Calculated properties

rhombohedral Ti₄CN₃ in R3̄m, #166, neutral Ti-site vacancy (next to 3 C and 3 N), 32-atom supercell, referenced to the pure elements by r²SCAN (remark: doubtful: it includes the strain energy of another functional's geometry) → defect formation energy 5.4 eV
tetragonal LaOI in P4/nmm, #129, ultrathin sheet, 2 monolayers by vdW-DF-cx → electron effective mass 0.67 m₀